Computed values

Rh2O3 (Pbcn) | DFT-r2SCAN | formation energy: -0.9 eV per atom [experiment: Rh2O3 (phase not stated): formation enthalpy -383 kJ/mol (298 K)]
MgCd2Te3 (Cc), (010) surface | DFT-r2SCAN | surface energy: 0.3 J/m²